{"compound": "strontium indium sulfide", "space_group": "Fddd", "system": "Li on the Sr site, Wyckoff site 8b, x = 0.12, y = 0.12, z = 0.62, growth conditions minimizing the defect formation energy", "method": "r2SCAN+rVV10 with HSE06 band edges", "remark": "further charges may be stable", "formation energy at the VBM for charge state 0 [eV]": 1.98, "formation energy at the VBM for charge state -1 [eV]": 2.66}